First-principles data

Formula	Symmetry	Theory	Ga2NAs–Al2NAs mixing energy (P-4m2 endmembers as reference) [meV atom⁻¹]
AlGaNAs	Pmm2, No. 25	SevenNet-0 (machine-learned potential)	-21.92